DFT results

| Compound | Symmetry | Case | Method | Remark | Result |
|---|---|---|---|---|---|
| orthorhombic lanthanum gallate | Pnma | As_Ga center, 1 in 8 | HSE06 hybrid DFT | - | lattice constant a 5.563 Å; lattice constant b 7.837 Å; lattice constant c 5.534 Å; mean distance from the doped site to its 6 nearest neighbours 2.089 Å; change in volume per atom 2.293 % |
| Ti3O4 | Fmmm | - | PBEsol+DMFT | - | largest lasting moment of a d shell in the paramagnet 0.111 μB; largest instantaneous moment of a d shell 1.416 μB; mass enhancement of the quasiparticles 1.309 |
| SnGe2SiS8 | P-4 | - | SCAN+rVV10 | doubtful: it includes the strain energy of another functional's geometry | energy of formation -0.52 eV per atom |
| Hf5Ta2C7 | C2/m | B_C center (site 4 of 4), 1 in 21 | r2SCAN meta-GGA | - | lattice constant a 5.621 Å; lattice constant b 3.243 Å; lattice constant c 18.68 Å; mean distance from the doped site to its 6 nearest neighbours 2.328 Å; change in volume per atom 0.467 % |
| La4Ir2Rh | C2/m | - | r²SCAN+D3(BJ) | - | density of states within about 0.2 eV of the Fermi level 0.579 states/eV per atom |
| yttrium monoxide (YO) | R-3m | (11-20) surface plane, 10.7 Å film | r2SCAN meta-GGA | - | mean distance to the nearest neighbour 2.186 Å; distance between the film's outermost nuclei 9.243 Å; shortest distance between two atoms 2.142 Å |
| NbPdCu4 | F-43m | V_Nb^0 center, 24-atom cell, from the pure elements | PET-MAD-S 1.6 (machine-learned potential) | - | defect formation energy 2.65 eV |
| Ga3NAs2 | C222_1 | Ge_Ga center (next to 2 N), 1 in 12 | HSE06 hybrid DFT | - | calculated widest gap near the Fermi level 0.625 eV; calculated gap between filled and empty levels 0.000 eV |